Within transition-state theory on RPBE//r2SCAN+rVV10, the reaction Ge2H6(g) → GeH3* + GeH3* (dissociative adsorption) at the two atoms of one dimer (bare Si and bare Si) on otherwise Br-covered Si(001)-2×1 (2.36 nm² cell) (remark: r2SCAN+rVV10 missed its lab check on barriers; a lower path may exist) is found to have a log10 of the rate of crossing the barrier in s⁻¹ (from the gas at 1 Torr, per free site, 400 °C) of -8.3, a log10 of the rate of crossing the barrier in s⁻¹ (from the gas at 1 Torr, per free site, 600 °C) of -6.1, a log10 of the rate of crossing the barrier in s⁻¹ (from the gas at 1 Torr, per free site, 800 °C) of -4.6 and a log10 of the rate of crossing the barrier in s⁻¹ (from the gas at 1 Torr, per free site, 1000 °C) of -3.6.